[SiO(C$_{2}$H$_{3}$NO$_{2}$)(OH)$_{2}$]²⁻(aq), tetrahedral, singlet, ligand bound by 1 O on N; ligand, in any protonation state: acetohydroxamate by ωB97M-V/SMD//B3LYP-D4 with no outer waters => Wiberg bond order from Si to the ligand's O on N 0.63, Si–O(oxo) WBI 1.10, lowest Si–OH WBI 0.66, largest Si–hydroxide Wiberg bond order 0.69